Calculations on CsRbNa4AsP [C2] with M06-SX (remark: doubtful: it includes the strain energy of another functional's geometry) yield an energy of mixing from CsRbNa4As2 and CsRbNa4P2 in the Pmm2 structure of -0.028 meV/atom.